The (100) surface of CsNa2BO3 (Pmmn) (11.7 Å film) was studied in HSE06@PBE, where its electron affinity χ equals 1.5 eV.
The (100) surface of CdZn2Te3 (I-4m2) (11.0 Å film) was studied in PBE, where its electron affinity χ equals 3.6 eV.
Within LDA, a 2D form of WMoO6 (Pmc21) (2 layers) (remark: doubtful) is found to have an electron affinity χ of 8.5 eV.
Within r2SCAN, the (010) facet of GaAl4As5 (Cm) (8.0 Å film) is found to have an electron affinity χ of 4.1 eV.